glassy Zr–Nb–Ta–Ni (50 at.% Zr, 29 at.% Nb, 14 at.% Ta and 7 at.% Ni) by r2SCAN (remark: a learned potential made the glass) => Young's modulus 67.890 GPa
Bi₇IrBr₁₂ in R-3m by r2SCAN+rVV10 => field gradient Vzz (Ir) -0.70 ×10²¹ V/m², field gradient's asymmetry (Ir) 0.00, quadrupole coupling size (Ir) 13.9 MHz, highest NQR line (Ir) 6.95 MHz
RbPbSmBr₆ in P-31c by r2SCAN+rVV10 (remark: 4f levels left out) => calculated band gap with spin-orbit coupling 3.63 eV, calculated least direct gap with spin-orbit coupling 3.63 eV
Ti₄AgAu in P4/mmm, gold-197 Mössbauer spectra by r2SCAN => quadrupole splitting (Au) -1.79 mm/s, field gradient Vzz (Au) -16.8 ×10²¹ V/m², field gradient's asymmetry (Au) 0.00
MgIn(BO3)2 in R-3 by r2SCAN => Curie temperature 103 K, spin wave stiffness 498 meV Å², exchange stiffness 2.0 pJ/m
Al₀.₆₈₇₅In₀.₃₁₂₅N/Ga₀.₆₂₅In₀.₃₇₅N heterojunction grown on In₀.₁₈₇₅Ga₀.₈₁₂₅N(0001) by HSE06 + spin-orbit coupling (remark: this method failed a lab check: barrier for holes) => hole barrier from the first layer into the second -0.490 eV
B-Nb2O5 in C2/c, P on Nb's site by r2SCAN with HSE06 band edges => transition level below conduction band (0/-2) 0.24 eV
Pb(001) deposited on matlockite-type LaOCl(001) by r2SCAN+rVV10 => spacing 3.34 Å
PtSn2 on InP(001) by r2SCAN => interface energy 0.75 J/m²
Y5Ru2Au in I4/mcm, 197Au Mössbauer spectrum by r2SCAN => quadrupole splitting (Au) -0.69 mm/s, field gradient Vzz (Au) -6.51 ×10²¹ V/m², field gradient's asymmetry (Au) 0.00
orthorhombic BaF₂ in Pnma, oxygen at the fluorine position, site 4c at 0.36 0.25 0.43, in the growth that favours it most by r2SCAN with HSE06 band edges => formation energy with Fermi level in mid gap 0.84 eV
Cs₂PtC₂ in P-3m1 by r2SCAN shifted to the HSE06 gap + spin-orbit coupling => calculated onset above band gap 0.16 eV, direct absorption at 589 nm 16 per μm
paraelectric Sn₂P₂S₆ by r2SCAN + spin-orbit coupling => undoped Seebeck coefficient with scattering by density of states (900 K) -954 μV/K
Sb–Se glass (17 at.% Sb and 83 at.% Se) by r2SCAN+rVV10 => electronic dielectric constant 8.17, static dielectric constant 12.1
ZrFeRhGa in F-43m by r2SCAN => states at Fermi level 0.39 per eV per atom, unenhanced Sommerfeld coefficient 3.72 mJ/(mol K²)
Ni₂AuAl in Pmmn, gold-197 Mössbauer spectra by r2SCAN => quadrupole splitting (Au) 0.62 mm/s, field gradient Vzz (Au) 5.65 ×10²¹ V/m², field gradient's asymmetry (Au) 0.51
MnPd₆Ge in P4/mmm by r2SCAN + spin-orbit coupling => orbital moments (spins along c, Mn) 0.013 μB, orbital moments (spins along [110], Mn) 0.015 μB
VCr2Ir5 in Immm by r2SCAN + spin-orbit coupling => orbital moments (spins along b, V) -0.013 μB
Ba2BeUS5 in Cmc21 by r2SCAN+rVV10 shifted to the HSE06 gap => birefringence at 589 nm 0.590
ZrMnNiAl₅ in I4mm by r2SCAN + spin-orbit coupling => orbital moments (spins along c, Zr) 0.003 μB, orbital moments (spins along c, Mn) 0.018 μB, orbital moments (spins along a, Zr) 0.002 μB, orbital moments (spins along a, Mn) 0.026 μB
Sr₄PS₂ in Cmcm by r2SCAN+rVV10 => volume 30.1 Å³/atom
Ce₂H₄Se in R-3m by r2SCAN => effective density of valence states at 300 K 4.8e+20 per cm³, distance to the next valence band of its spin 0.00 eV, distance to the valence top of the other spin 1.45 eV
TiIrAuZn in P4mm by r2SCAN => field gradient Vzz (Ir) 1.63 ×10²¹ V/m², field gradient's asymmetry (Ir) 0.00
Hf2MoIr in P4/mmm by r2SCAN => field gradient Vzz (Ir) -23.4 ×10²¹ V/m², field gradient's asymmetry (Ir) 0.00, quadrupole coupling size (Ir) 462 MHz, highest NQR line (Ir) 231 MHz
trigonal GeO₂(10-10)/γ-Bi₂MoO₆(120) by r2SCAN+rVV10 => work of separation 0.63 J/m²
AlVO₄ in C2/m, silicon at the aluminum position, in the growth that favours it most by r2SCAN with HSE06 band edges (remark: further charges may be stable) => formation energy with Fermi level in mid gap -0.14 eV
HfCo₂Ga₅ in I4/mmm by r2SCAN + spin-orbit coupling => magnetic anisotropy constant -0.18 MJ/m³, magnetic anisotropy energy -0.064 meV per magnetic atom
Ti₂O(PO₄)₂ in P-1, at 600 K by r2SCAN => lattice thermal conductivity 1.9 W/(m K), isotopically pure lattice thermal conductivity 1.9 W/(m K), lattice thermal conductivity in 100 nm grains 1.8 W/(m K), lattice thermal diffusivity 0.83 mm²/s, heat capacity weighted anharmonic linewidth percent of frequency 4.0
La₂PdGa₃ in Fmmm by r2SCAN => bulk over shear modulus 3.98
Ba2Ag(BO3)2 in C2/m by r2SCAN shifted to the HSE06 gap => refractive index at 589 nm 3.29
orthorhombic Ta₃N₅(110)/benitoite-type BaTiSi₃O₉(11-20) by r2SCAN+rVV10 => work of separation 1.35 J/m², interface dipole -0.35 eV
CaBi2F12 in P-1, holes by HSE06 + spin-orbit coupling (remark: The holes are so heavy that they may hop rather than move in bands, which the calculation assumes) => Seebeck coefficient at 300 K (doping 1e+18 per cm³) 834 μV/K, Seebeck coefficient at 300 K (doping 1e+19 per cm³) 636 μV/K, Seebeck coefficient at 300 K (doping 1e+20 per cm³) 438 μV/K, Seebeck coefficient at 300 K (doping 1e+21 per cm³) 244 μV/K